Computed values

With r2SCAN+rVV10, we obtain for Al₂HgPo₄ (I4̄) an energy separation between the two highest valence bands of 0.00 eV.
With r2SCAN+rVV10, we obtain for KGa3Cl8 (C2/m) an energy separation between the two highest valence bands of 0.65 eV.
Calculations on C₉H₉N₃O₅ (P1̄) with r2SCAN+rVV10 yield an energy separation between the two highest valence bands of 0.01 eV.
With r2SCAN+rVV10, we obtain for AlCd₂AgSe₄ (I4̄2m) an energy separation between the two highest valence bands of 0.11 eV.